non-crystalline SiO2 with 4.1 F atoms per square nanometre, etch step (*O)2SiF2 + F(g) → (*O)SiF3 + *O• (F• breaking the Si-O back bond, from the Si side; once the site has reacted with 1 HF), 1.45 nm² cell, Si site starting with 1.56 and 1.57 Å bonds to F and 1.60 and 1.60 Å bonds to O | ωB97M-V//r2SCAN+rVV10 (remark: not checked against measurements; one patch of a glass that a learned potential made; one site of one small amorphous model; the surface is metastable, as it has a lower form) | adsorption energy before reaction (negative if bound) -0.10 eV | reaction energy (from the separated reactants to the product) -0.89 eV
mixed OH- and H-terminated Ge(100)-(2×1), one of each on every dimer, OH all on one side of the dimer row, reaction O-H* + ZrCp(NMe2)3 → O-Zr(C5H5)(NMe2)2* + HNMe2 (first ligand exchange), 1.28 nm² surface cell | HSE06-D3(BJ)//r2SCAN+rVV10 (remark: not checked against measurements) | adsorption energy before reaction (negative if bound) -1.10 eV | reaction energy (from the separated reactants to the separated products) -1.67 eV | reaction energy (from the separated reactants to the separated products, at the best site found) -1.78 eV | reaction energy (from the separated reactants to the adsorbed products, before desorption) -2.32 eV | desorption energy of the gaseous product 0.65 eV